At the r2SCAN ΔSCF level, As on Ga's site next to Cu on Ga's site in zinc-blende GaAs (F-43m) (charge 0, atom: As with 4 As at 2.49 to 2.50 Å, part of the defect) (remark: such values missed their lab check; one k-point can split like atoms by about 0.3 eV) shows an initial-state part of the As 3d shift (relative to the perfect crystal) of 2.01 eV.